C on Si's site near the interface of nitrided SiO2 on 4H-SiC(11-20), in 4H-SiC, d = 3.7 Å from interface 2, site CN = 4 (C) by TASK (remark: one site in one model; shallow levels aren't counted) → stable charge state in the p-type limit (E_F at the top of the 4H-SiC valence band) 0.00 e, defect charge state with the Fermi level at the conduction band edge of 4H-SiC -1 e
carbon dangling bond back-bonded to three silicon atoms near the interface of Al2O3 with the (0001) face of 4H-SiC, 1.0 Å deep in 4H-SiC, interface 2, C-face (000-1) 4H-SiC/Al2O3 by HISS (remark: one site in one model; shallow levels aren't counted) → stable charge state in the p-type limit (E_F at the top of the 4H-SiC valence band) 0.00 e, defect charge state with the Fermi level at the conduction band edge of 4H-SiC -1 e